Simulation summary

* GaMgRh in I4mm, no. 107: DFT (r2SCAN) mean imaginary dielectric constant ε₂ due to interband transitions at wavelengths of 800 to 2500 nm 19
* Al$_{3}$Ni$_{4}$Si in R3, no. 146: DFT (r2SCAN) mean imaginary dielectric constant ε₂ due to interband transitions at wavelengths of 800 to 2500 nm 20
* RhSi$_{2}$YZn in I-4m2, no. 119: DFT (r2SCAN) mean imaginary dielectric constant ε₂ due to interband transitions at wavelengths of 800 to 2500 nm 30
* Co$_{2}$CuGaSc$_{4}$ in R-3m, no. 166: DFT (r2SCAN) mean imaginary dielectric constant ε₂ due to interband transitions at wavelengths of 800 to 2500 nm 30
* GeS$_{2}$Y$_{3}$ in P-3m1, no. 164: DFT (r2SCAN) mean imaginary dielectric constant ε₂ due to interband transitions at wavelengths of 800 to 2500 nm 9.0
* BaNb$_{8}$O$_{24}$Sr$_{7}$ in Pm-3m, no. 221: DFT (r2SCAN) mean imaginary dielectric constant ε₂ due to interband transitions at wavelengths of 800 to 2500 nm 0.26
* AlGe$_{2}$Sc$_{3}$ in Immm, no. 71: DFT (r2SCAN) mean imaginary dielectric constant ε₂ due to interband transitions at wavelengths of 800 to 2500 nm 21
* Nb4SnC2N in P-6m2: DFT (r2SCAN) mean imaginary dielectric constant ε₂ due to interband transitions at wavelengths of 800 to 2500 nm 43
* Nb$_{2}$Rh$_{9}$V in P4/mmm, no. 123: DFT (r2SCAN) mean imaginary dielectric constant ε₂ due to interband transitions at wavelengths of 800 to 2500 nm 50
* La2Ag3ZnSn4 in P-4m2: DFT (r2SCAN) mean imaginary dielectric constant ε₂ due to interband transitions at wavelengths of 800 to 2500 nm 26
* IrMg$_{2}$Zn in Cmcm, no. 63: DFT (r2SCAN) mean imaginary dielectric constant ε₂ due to interband transitions at wavelengths of 800 to 2500 nm 22
* GaGe$_{2}$Mg$_{2}$Y in Pmc2$_{1}$, no. 26: DFT (r2SCAN) mean imaginary dielectric constant ε₂ due to interband transitions at wavelengths of 800 to 2500 nm 38
* MgNi2Sn in P63/mmc: DFT (r2SCAN) mean imaginary dielectric constant ε₂ due to interband transitions at wavelengths of 800 to 2500 nm 14
* Au$_{4}$Ba$_{3}$P$_{2}$ in C2/m, no. 12: r²SCAN+rVV10 mean imaginary dielectric constant ε₂ due to interband transitions at wavelengths of 800 to 2500 nm 5.9
* La2Ni3Ir in R-3m: DFT (r2SCAN) mean imaginary dielectric constant ε₂ due to interband transitions at wavelengths of 800 to 2500 nm 43
* CaIn$_{2}$ in Imma, no. 74: DFT (r2SCAN) mean imaginary dielectric constant ε₂ due to interband transitions at wavelengths of 800 to 2500 nm 32
* Y2Hf2Sn2N in I4/mmm: DFT (r2SCAN) mean imaginary dielectric constant ε₂ due to interband transitions at wavelengths of 800 to 2500 nm 26
* PPtSc in P-62m, no. 189: DFT (r2SCAN) mean imaginary dielectric constant ε₂ due to interband transitions at wavelengths of 800 to 2500 nm 23
* GeSbSc$_{2}$ in Cmcm, no. 63: DFT (r2SCAN) mean imaginary dielectric constant ε₂ due to interband transitions at wavelengths of 800 to 2500 nm 22
* SbTeY in I4/mmm, no. 139: r²SCAN+rVV10 mean imaginary dielectric constant ε₂ due to interband transitions at wavelengths of 800 to 2500 nm 9.3
* CoFeZr in Imma, no. 74: DFT (r2SCAN) mean imaginary dielectric constant ε₂ due to interband transitions at wavelengths of 800 to 2500 nm 41
* RhSb$_{2}$Sr$_{2}$ in C2/m, no. 12: r²SCAN+rVV10 mean imaginary dielectric constant ε₂ due to interband transitions at wavelengths of 800 to 2500 nm 18
* SrScBi in I4/mmm: r²SCAN+rVV10 mean imaginary dielectric constant ε₂ due to interband transitions at wavelengths of 800 to 2500 nm 8.6
* Ir2HfGa in I4/mmm: DFT (r2SCAN) mean imaginary dielectric constant ε₂ due to interband transitions at wavelengths of 800 to 2500 nm 5.5
* BiGe$_{3}$Sr$_{2}$Zn$_{4}$ in P-4m2, no. 115: DFT (r2SCAN) mean imaginary dielectric constant ε₂ due to interband transitions at wavelengths of 800 to 2500 nm 12
* Au4ZnAl in C2/c: DFT (r2SCAN) mean imaginary dielectric constant ε₂ due to interband transitions at wavelengths of 800 to 2500 nm 52
* BaRh2GeP in I4mm: DFT (r2SCAN) mean imaginary dielectric constant ε₂ due to interband transitions at wavelengths of 800 to 2500 nm 18
* CoGa$_{2}$Nb$_{6}$ in P-62m, no. 189: DFT (r2SCAN) mean imaginary dielectric constant ε₂ due to interband transitions at wavelengths of 800 to 2500 nm 48
* AlBa$_{2}$Ga$_{3}$In$_{4}$ in P-4m2, no. 115: DFT (r2SCAN) mean imaginary dielectric constant ε₂ due to interband transitions at wavelengths of 800 to 2500 nm 29
* MgTa3Ru4 in I4/mmm: DFT (r2SCAN) mean imaginary dielectric constant ε₂ due to interband transitions at wavelengths of 800 to 2500 nm 28
* ScHf5Fe6 in Immm: DFT (r2SCAN) mean imaginary dielectric constant ε₂ due to interband transitions at wavelengths of 800 to 2500 nm 14
* Al$_{3}$Ca$_{7}$N$_{2}$ in Cmmm, no. 65: DFT (r2SCAN) mean imaginary dielectric constant ε₂ due to interband transitions at wavelengths of 800 to 2500 nm 6.3